Compound & Space group & System & Functional & Remark & Maximum zone-center phonon frequency (no LO-TO splitting) [1/cm] \\
\hline
TlCdFBr$_2$ & P2$_1$/m, #11 & +0.5% biaxial strain in the (001) plane & r²SCAN+rVV10 & without LO-TO splitting & 333 \\
GaAl$_4$P$_2$As$_3$ & I$\bar{4}$m2, #119 & +1.5% uniaxial strain along [110] & DFT-PBEsol & without LO-TO splitting & 425 \\
SnSi$_2$Ge$_2$ & Cm, #8 & at 1.5 GPa & DFT-r2SCAN & without LO-TO splitting & 411 \\
rock-salt BaTe & Fm-3m & +1.5% biaxial strain in the (001) plane & DFT-PBEsol & without LO-TO splitting & 101 \\
Hf3TiO8 & I-42m & - & DFT-HSE06 & without LO-TO splitting & 768 \\
Ti$_2$HfBi & P4/mmm, #123 & - & DFT-HSE06 & without LO-TO splitting & 228 \\
BaIrCl6 & R-3m & - & DFT-PBEsol & without LO-TO splitting & 365 \\
Cs$_4$RbCuO$_2$Te & P4/mmm, #123 & +2.25% shear strain between [110] and [001] & DFT-r2SCAN & without LO-TO splitting & 609 \\
LaScIn2O6 & R-3 & on the lattice of LaAlIn2O6 & DFT-HSE06 & without LO-TO splitting & 674 \\
TiPdAu & I4mm, #107 & -0.5% biaxial strain in the (110) plane & PET-OMAD-S (machine-learned potential) & without LO-TO splitting & 220 \\
SrCd$_2$Bi$_2$ & P$\bar{3}$m1, #164 & - & DFT-r2SCAN & without LO-TO splitting & 120 \\
InGaV$_2$O$_8$ & C2/m, #12 & - & DFT-r2SCAN & without LO-TO splitting & 954 \\